Simulation summary

At the HSE level, Na$_{2}$Sr$_{2}$PbO$_{5}$ [C2/m, no. 12] shows a calculated band gap of 2.55 eV.
According to r²SCAN, Rb$_{2}$HfO$_{3}$ [Cmcm, no. 63] has a calculated band gap of 4.22 eV.